First-principles data

## Fe5Pt4 (I4/mmm, tetragonal), spins alternating (001) planes
PBEsol results
average DOS within approximately ±0.4 eV of the Fermi level: 1.216 states/eV per atom
largest atomic spin magnetic moment: 2.444 Bohr magnetons
energy relative to the ferromagnetically initialized state: 55.57 meV per Fe atom

## Y8C2BiP3 (Amm2, orthorhombic)
r2SCAN+SOC results
average DOS within approximately ±0.4 eV of the Fermi level: 0.655 states/eV per atom

## TaSnSi6C4Ge4 (Amm2, orthorhombic)
LDA results
average DOS within approximately ±0.4 eV of the Fermi level: 0.302 states/eV per atom

## ZrNb2ReS8 (P3m1, trigonal), +4.5% shear strain between [1-100] and [11-20]
v2-sregTM results
average DOS within approximately ±0.4 eV of the Fermi level: 0.556 states/eV per atom

## Sc8VCu2 (C2/m)
r2SCAN results
average DOS within approximately ±0.4 eV of the Fermi level: 0.754 states/eV per atom
spin polarisation near the Fermi level: -14.68 %
largest atomic spin magnetic moment: 2.449 Bohr magnetons

## TaGe2 (Pnma, orthorhombic), on the lattice of MoGe2
SOGGA results
average DOS within approximately ±0.4 eV of the Fermi level: 0.463 states/eV per atom

## La6LuSe8 (Fm-3m, cubic)
MS-PBEl results
average DOS within approximately ±0.4 eV of the Fermi level: 0.463 states/eV per atom

## TiVSn2S8 (P-3m1), -3.6% biaxial strain in the (0001) plane
HLE17 results
average DOS within approximately ±0.4 eV of the Fermi level: 0.245 states/eV per atom
spin polarisation near the Fermi level: 62.59 %
largest atomic spin magnetic moment: 1.791 Bohr magnetons

## Ti5Co6Cu (Immm, orthorhombic)
HSE06 results
average DOS within approximately ±0.4 eV of the Fermi level: 0.388 states/eV per atom

## InPd4BiSb2 (Cm), Cm order
PBEsol results
average DOS within approximately ±0.4 eV of the Fermi level: 0.462 states/eV per atom
total energy with respect to the Imm2-ordered phase: -8.427 meV atom⁻¹

## NbVMo4 (P2_1/m, monoclinic), -1.2% biaxial strain in the (001) plane
HSE06 results
average DOS within approximately ±0.4 eV of the Fermi level: 0.428 states/eV per atom
E_strained − E_unstrained: 4.674 meV atom⁻¹
mean in-plane stress σ∥ (positive = tensile): -4.047 GPa

## Fe2InSi (P4/mmm, tetragonal), spins alternating (100) planes
PBEsol results
average DOS within approximately ±0.4 eV of the Fermi level: 1.087 states/eV per atom
largest atomic spin magnetic moment: 0.575 Bohr magnetons
energy relative to the ferromagnetically initialized state: 10.03 meV per Fe atom

## GeSnC (Fdd2, orthorhombic)
r2SCAN results
remark: doubtful: the cells may differ in a second way, such as a distortion that only some of them made, so their differences needn't come from the stated change
average DOS within approximately ±0.4 eV of the Fermi level: 0.309 states/eV per atom

## NiPd8In5 (Amm2, orthorhombic), on the lattice of NiAg8In5
WC results
average DOS within approximately ±0.4 eV of the Fermi level: 0.607 states/eV per atom

## SrMg2Ir4Si4 (I-42m, tetragonal), at 5 GPa
HSE06 results
average DOS within approximately ±0.4 eV of the Fermi level: 0.314 states/eV per atom

## CrPt5P (P4/mmm, tetragonal), spins ferromagnetic
PBEsol results
average DOS within approximately ±0.4 eV of the Fermi level: 0.730 states/eV per atom
spin polarisation near the Fermi level: 71.00 %
largest atomic spin magnetic moment: 2.815 Bohr magnetons